First-principles data

Q: What does LAK on r2SCAN geometries give for an O atom (bonded to 3 Ga at 1.86 to 1.96 Å) in amorphous multicomponent oxide with In, Ga and Zn cations in a mole ratio of 1:4:1 (non-defective cell, melt-quench realization 5) (remark: such values missed their lab check; a learned potential made the glass)?
A: The ¹⁷O QCC (C_Q) is 5.80 MHz.

Task: estimate the ωB97M-V//r2SCAN+rVV10 result for the ligand transfer O* + Hhfac → O-H* + hfac*, which hands hfac to a top Si atom (originally bonded to 4 O) on amorphous SiO2 with 1.4 free OH per nm² (A = 1.45 nm² per surface cell) (remark: not checked against measurements; another Si also takes a fifth neighbour, which the equation doesn't show; one patch of a glass that a learned potential made; the site is in a strained three-membered ring; the surface is metastable, as it has a lower form).
Answer: reaction energy for the most stable surface form found, from separated reactants to product -1.64 eV

Q: What does r2SCAN on HSE06 geometries give for the Ca-Cl pair (Ca(Zr)–Cl(O)) in monoclinic ZrO2 in P2_1/c, #14 (charge 0, spin 1/2, on the O site with 3 Zr at a mean 2.09 Å, about C1 symmetry, nucleus: Zr with 7 O at 2.06 to 2.24 Å, 2.22 Å from the atom with the most spin) (remark: this charge is never the stable one; the isotropic part lacks core polarization; in a test radical the isotropic part was over 25% off the all-electron value)?
A: The ⁹¹Zr anisotropic hyperfine coupling constant b (A∥ = a + 2b) is -0.90 MHz.

Task: estimate the DFT (r2SCAN) result for InGaZnO4 (R3m) with Re on 11.1% of the Ga sites (1.4×10²¹ cm⁻³) (crystal with Ga and Zn in separate layers, periodic array of neutral dopants, at the undoped r2SCAN lattice, site symmetry m, no spin-orbit coupling) (remark: not checked against measurements; another form is close in energy, and other methods may prefer it; the conduction band edge is ill-defined).
Answer: change in energy on doping of the lowest component of the split majority-spin conduction band edge -0.512 eV, spectral weight of the lowest sublevel of the split conduction band edge (majority spin) 38 %, doping-induced shift of the second-lowest majority-spin CBM sublevel 0.350 eV and share of spectral weight in the second-lowest sublevel of the split CBM, majority spin 59 %